GeMo₂O₇ (space group C2); r2SCAN+rVV10; ρ 5.31 g cm⁻³; cohesive energy per atom 5.51 eV per atom
Zr₁₂Ti₃CrRu₈O₄ (space group R3̄m); DFT-r2SCAN; ρ 8.06 g cm⁻³; energy above the convex hull of competing phases 60 meV per atom; cohesive energy per atom 6.49 eV per atom; DOS at the Fermi level 0.61 per eV per atom
SrZnSn₅ (space group Cc); DFT-r2SCAN; ρ 5.47 g cm⁻³; energy above the convex hull of competing phases 90 meV per atom; cohesive energy per atom 2.98 eV per atom
Zr₂Te₃F₂ (space group P2₁); r2SCAN+rVV10; ρ 5.67 g cm⁻³; energy above the convex hull of competing phases 42 meV per atom; cohesive energy per atom 5.13 eV per atom; DOS at the Fermi level 0.13 per eV per atom
U₃N₅ (space group P2₁/c); DFT-r2SCAN; ρ 11.42 g cm⁻³; energy above the convex hull of competing phases 10 meV per atom; cohesive energy per atom 6.70 eV per atom; DOS at the Fermi level 0.32 per eV per atom
NbMoSn2 (space group P21); DFT-r2SCAN; ρ 9.16 g cm⁻³; energy above the convex hull of competing phases 174 meV per atom; cohesive energy per atom 4.57 eV per atom; DOS at the Fermi level 0.54 per eV per atom
LaCo2As3 (space group P-1); r2SCAN+rVV10; ρ 7.17 g cm⁻³; energy above the convex hull of competing phases 75 meV per atom; cohesive energy per atom 4.59 eV per atom; DOS at the Fermi level 0.26 per eV per atom
MnTlAs (space group P4/nmm); DFT-r2SCAN; ρ 7.54 g cm⁻³; energy above the convex hull of competing phases -11 meV per atom; cohesive energy per atom 3.04 eV per atom; DOS at the Fermi level 0.06 per eV per atom
Cu₂As₂O₇ (space group Fdd2); r2SCAN+U; ρ 4.88 g cm⁻³; energy above the convex hull of competing phases 6 meV per atom; vs experiment: Cu2As2O7 (monoclinic): density 4.67 g/cm³
Nb3P4 (space group P21/c); r2SCAN+rVV10; ρ 5.99 g cm⁻³; energy above the convex hull of competing phases 114 meV per atom; cohesive energy per atom 5.80 eV per atom; DOS at the Fermi level 0.25 per eV per atom
IrMoO₅ (space group P1̄); r2SCAN+rVV10; ρ 7.73 g cm⁻³; energy above the convex hull of competing phases 25 meV per atom; cohesive energy per atom 5.57 eV per atom; DOS at the Fermi level 0.24 per eV per atom
BiSi₂O₄ (space group C2); r2SCAN+rVV10; ρ 4.77 g cm⁻³; energy above the convex hull of competing phases 47 meV per atom; cohesive energy per atom 5.94 eV per atom; DOS at the Fermi level 0.02 per eV per atom
Ta₂Mn₃Ge (space group P6₃/mmc); DFT-r2SCAN; ρ 11.90 g cm⁻³; cohesive energy per atom 5.14 eV per atom; DOS at the Fermi level 0.753 per eV per atom
Zr₁₈Nb₅Mo₃Co₂ (space group P6̄m2); DFT-r2SCAN; ρ 7.21 g cm⁻³; energy above the convex hull of competing phases 15 meV per atom; cohesive energy per atom 5.81 eV per atom; DOS at the Fermi level 1.04 per eV per atom
Al₇O₂F₁₇ (space group C2/c); DFT-r2SCAN; ρ 3.09 g cm⁻³; energy above the convex hull of competing phases 82 meV per atom; cohesive energy per atom 5.48 eV per atom
CaIn₂TiO₆ (space group R3); DFT-r2SCAN; ρ 5.59 g cm⁻³; energy above the convex hull of competing phases 66 meV per atom; cohesive energy per atom 5.44 eV per atom